compound; space group; system; functional; remark; result
CoCu8; I4/mmm; (110) surface, 10.6 Å film; LDA; -; magnetic moment per atom 0.12 Bohr magnetons per atom
Ga3Ag3Mg (10-11) surface; R-3, No. 148; thickness t = 12.2 Å; OFR2; -; work function φ 4.11 eV
ZnNi4; R-3m, No. 166; V_Zn⁰, 35-site supercell; PBEsol+DMFT; -; "largest persistent d-electron local moment in the paramagnet 0.329 μB; instantaneous d-shell moment (maximum over sites) 1.040 μB"
Zr5Ir3; P63/mcm; -; r2SCAN+SOC; -; density of states within about 0.4 eV of the Fermi energy 0.817 states/eV per atom
HgMgTe2 (110) surface; I-42d, No. 122; thickness t = 6.8 Å; HSE06; -; "average nearest-neighbor distance ⟨dNN⟩ 2.757 Å; film thickness t from the outermost nuclear positions 5.017 Å; shortest interatomic contact 2.737 Å"
Ga2Se2Te; I41md, No. 109; Pt_Ga, 1 of 16 replaced; SOGGA; -; "total spin moment ms of the cell 0.999 μB; largest atomic spin magnetic moment 0.314 μB"
ZnSrSb2 (010) surface; Pnma, No. 62; thickness t = 10.9 Å; MGGAC; doubtful; work function φ 4.09 eV
La5Si3O; P63/mcm, No. 193; S_O, 1 of 4 replaced; r2SCAN; -; "a 8.972 Å; lattice constant c 6.853 Å; average distance from the dopant site to its 6 nearest neighbors 2.875 Å; lattice volume change on a per-atom basis 2.494 %"
Ga2AgLiS4; I-4, No. 82; V_Ga⁰ (site 2 of 2), 32-site supercell; PBEsol; doubtful; "total spin moment ms of the cell 0.152 μB; largest atomic spin magnetic moment 0.011 μB"
Mo3Ta4; R-3m, No. 166; -; WC; -; density of states within about 0.2 eV of the Fermi energy 0.737 states/eV per atom
Al2Se3; I41md; In substituting for Al, 1 in 16; SCAN; doubtful: it includes the strain energy of another functional's geometry; energy of substitution 0.93 eV
AgYCa2Se4; P2/m, No. 10; Ag_Ca⁰ (site 1 of 2), pure-element reservoirs, 32-atom supercell; MACE-MPA-0 (machine-learned potential); -; defect formation enthalpy ΔHf 3.77 eV
CdSiPAs; Cc; (010) surface, 8.1 Å film; PBEsol+D3; -; electron affinity (EA) 4.37 eV
MnInScSe3 (110) surface; Cmcm, No. 63; thickness t = 7.4 Å; r2SCAN; not the ground state; magnetic moment per atom 0.83 Bohr magnetons per atom
alpha-Cu2As2O7; -; Cl_O (site 1 of 4), 1 of 28 replaced; r2SCAN; not the ground state; energy of substitution 2.60 eV
MgGeP2; P-4m2, No. 115; V_Mg⁰, pure-element reservoirs, 32-atom supercell; PBEsol; -; defect formation enthalpy ΔHf 2.35 eV
D019 InTi3; -; Cd_Ti, 1 of 18 replaced; PET-OMAD-S (machine-learned potential); -; energy of substitution 0.42 eV
Ag2SrGeSi (100) surface; I4mm, No. 107; thickness t = 4.4 Å; r2SCAN; -; work function φ 3.29 eV
SnCuPdPt; I-4m2, No. 119; Ga_Pt, 1 of 8 replaced; optPBE-vdW; -; density of states within about 0.4 eV of the Fermi energy 0.401 states/eV per atom
Ag5F3Br2; C2/m, No. 12; V_Ag⁰ (10-fold site), pure-element reservoirs, 30-atom supercell; GAM; doubtful: it includes the strain energy of another functional's geometry; defect formation enthalpy ΔHf 0.50 eV
TiCdNa2O4; I-4, No. 82; Pb_Na (site 2 of 2), 25% Pb doping; MS2; -; "total spin moment ms of the cell 0.946 μB; largest atomic spin magnetic moment 0.177 μB"
In4Zn3La2Mg; P-4m2, No. 115; Zn_In⁰ (site 1 of 3), pure-element reservoirs, 30-atom supercell; PET-OMat-S (machine-learned potential); -; defect formation enthalpy ΔHf 0.16 eV
CuPdSr2As4; -; (110) slab, thickness t ≈ 8 Å (ordered-cell indices), Ni substitution at the outermost Pd sites; optB88-vdW; -; density of states within about 0.2 eV of the Fermi energy 0.452 states/eV per atom
α-AlAgO2; -; Hg_Al, 1 of 7 replaced; r2SCAN+D4; -; energy of substitution 9.84 eV